Simulation summary

DFT-PBEsol predicts that the band of the Ge-H stretch of GeH bonded to three Si (one mode per cell) at the reacting site after the step O-H* + HfCl4 → O-HfCl3* + HCl on Si₀.₅Ge₀.₅(100) with OH on the Si atom and H on the Ge atom of every dimer, alternating sides along the row (1.2 nm² cell) (remark: one random arrangement of the alloy; the product may have lower forms) has a mean bond distance of the stretching bonds of 1.543 angstrom.
rev-vdW-DF2 predicts that the band of the bend of CH bonded to two C and Hf (mixed with the C-C stretch of CH bonded to two C and Hf; antisymmetric deformation of CH3 bonded to N; the highest in wavenumber of 6 such; 3 modes per cell) at the reacting site before the step O-H* + (O)2Hf(C5H5)(NMe2)* → (O)3Hf(C5H5)* + HNMe2 (earlier: HfCp(NMe2)3 binds at O-H and loses NMe2 as HNMe2, then the grafted group loses NMe2 as HNMe2 to another O-H) on a-SiO₂ surface at a coverage of 4.1 OH/nm² (1.5 nm² cell) (remark: such values missed their lab check in r2SCAN+rVV10; one small patch, and a learned potential made the glass) has a harmonic band position averaged over modes with intensities as weights of 1424 cm⁻¹.
r2SCAN on HSE06 geometries predicts that Ga on Zr's site next to La on Zr's site in monoclinic ZrO2 (P21/c) (charge -1, spin 1/2, about C1 symmetry, nucleus: La with 7 O at 2.24 to 2.52 Å, part of the defect, 4.44 Å from the atom with the most spin) (remark: this charge is never the stable one) has a net spin within the atom's Voronoi cell of 0.015 electrons.
r2SCAN+rVV10 predicts that a 2-atom In cluster on TiN(111), with a full layer of F in the places of the next N (lowest flat-lying form) (remark: an idealized termination) has a minimum intra-cluster In-In bond length of 3.28 angstrom, a nearest-neighbor distance to a surface F atom of 2.49 angstrom, an overall charge state of the cluster from Bader charge analysis of 0.76 e, a m_s of the cluster (Hirshfeld, net) of 1.1 μB and an energy to detach the cluster from the support with its shape held frozen (positive if bound) of 0.79 eV.
ωB97M-V/C-PCM//B3LYP-D4 gives the reaction HF + Ta(O)(OH)₂(NHTa(O)(OH)₂) → Ta(O)(OH)₂(NH₂) + Ta(O)F(OH)₂ in aqueous solution (undissociated molecules at 1 mol/L in pure water, no explicit solvent) (remark: checked against only a few measurements) a change in Gibbs energy on reaction at 25 °C of -76.5 kJ/mol.
r2SCAN molecular dynamics predicts that one impact of a neutral 50 eV Ar atom on aminated monoclinic HfO2(001), with 3.8 bridging NH2 and 3.8 bridging OH per nm², after adding 3.8 HF per nm² (incident along the normal, on a line that passes 0.12 Å from F 0.3 Å above the top and 1.94 Å from Hf 0.8 Å below the top, slab at 0 K) (remark: the total energy wasn't well conserved; one trajectory, not a mean) has a peak recoil kinetic energy of any single O atom in the slab of 17.55 eV, a peak recoil kinetic energy of any single Hf atom in the slab of 1.58 eV, a peak recoil kinetic energy of any single N atom in the slab of 0.35 eV, a peak recoil kinetic energy of any single H atom in the slab of 0.34 eV and a peak recoil kinetic energy of any single F atom in the slab of 26.69 eV.
r2SCAN with half a core hole predicts that an O atom (neighbours Ga at 1.82 Å (which has 4 O), In at 2.07 Å (5 O), In at 2.09 Å (6 O)) in amorphous indium-gallium oxide (1:1 In:Ga) (defect-free, quenched sample 7, 1 eV broadening, energy scale calibrated to ZnO's measured peak) (remark: not checked against measurements; a learned potential made the glass) has an absolute height of the 1st of 4 peaks in the oxygen K-edge absorption spectrum of 0.87 Mb, a σ_abs at O K-edge peak 2 of 4 of 0.97 Mb, a σ_abs at the 3rd of 4 O K-edge peaks of 0.39 Mb and an O K-edge absorption cross section at the 4th of 4 peaks of 0.41 Mb.
LAK on r2SCAN geometries predicts that an O atom (bonded to 3 In and 1 Ga at 1.94 to 2.26 Å) in amorphous phase of In-Ga-Zn-O with 3:1:1 cation stoichiometry (defect-free, quenched sample 5) (remark: such values missed their lab check; a learned potential made the glass) has a ¹⁷O quadrupolar coupling constant C_Q of 2.13 MHz.
DFT-r2SCAN gives a Si dangling bond (backed by three Si, a centre of the Pb family) near the interface of structural model 3 of the Si(001)/SiO₂ interface (0.9 Å into the Si from interface 1, total charge 0, reaction: Si-H + HF → Si-F + H2) (remark: one path at one site in one model; not checked against measurements) an E_a (forward) of 1.54 eV.
r2SCAN+rVV10 gives HfO₂ (polar orthorhombic Pca2₁) doped with Eu on 18.8% of the cation sublattice and charge-balanced by vacancies on 4.69% of O sites (stress-free, one quasi-random Hf26Eu6O61 cell) (remark: the polar phase is strongly distorted; a more distorted form of the stress-free polar phase is lower) an average Bader charge of Eu of 2.21 e, an average Bader charge of Hf of 2.72 e and an average Bader charge of O of -1.37 e.
r2SCAN + transition-state theory with a kT/h prefactor gives an O vacancy near the interface of amorphous SiO2 on β-Ga2O3(-201) (6.1 Å into the β-Ga2O3 from interface 1, total charge +2, reaction: H in the O vacancy + H on a nearby anion → the vacancy + H2) (remark: one path at one site in one model; not checked against measurements) a log10(k_forward [s⁻¹]), ZPE included, at 125 °C of 1.3, a log10(k_forward [s⁻¹]), ZPE included, at 400 °C of 6.3, a log10 of the reverse-reaction rate per second with zero-point vibrational energy correction, 125 °C of 7.5 and a log10 of the reverse-reaction rate per second with zero-point vibrational energy correction, 400 °C of 10.0.
HSE06 on r2SCAN geometries gives a Ga atom (bonded to 5 O; 3.73 Å from the defect) at an O vacancy holding one H (charge -1; as H on metal; the missing O was bonded to 3 Ga; nearest metals Ga at 1.8 Å, Ga at 1.8 Å, Ga at 2.0 Å, Ga at 3.3 Å and Ga at 3.6 Å) in amorphous indium-gallium oxide (1:5 In:Ga) (remark: such values missed their lab check; a learned potential made the glass; metals trap two of the electrons, and in HSE06 such forms are almost never as stable as charge +1) a ⁷¹Ga quadrupole coupling C_Q (eQV_zz/h) of 17.4 MHz.